Computed values

Y$_{4}$InN$_{3}$ (space group P6$_{3}$/mmc) | r2SCAN meta-GGA | volumetric mass density 5.95 g/cm3 | energy relative to the most stable decomposition products 31 meV per atom | atomization energy per atom 5.76 eV atom⁻¹ | N(E$_{F}$) 0.22 per eV per atom
Ge-I | r2SCAN+rVV10 | shear modulus of elasticity 56 GPa | Young's modulus E 133 GPa [measured: shear modulus = 54.8 GPa, Young's modulus = 138 GPa]
orthorhombic SrZrO$_{3}$ (space group Pnma) | r2SCAN meta-GGA | volumetric mass density 5.43 g/cm3 | energy relative to the most stable decomposition products -38 meV per atom | atomization energy per atom 6.78 eV atom⁻¹ [measured: density = 5.48 g/cm³]
La$_{3}$In$_{2}$Ga$_{3}$O$_{12}$ (space group Ia-3d) | r2SCAN, with faces that a learned potential relaxed and DFT didn't | E$_{f}$ (5 nm NP, from slabs relaxed by MLIP, not DFT) -2.536 eV atom⁻¹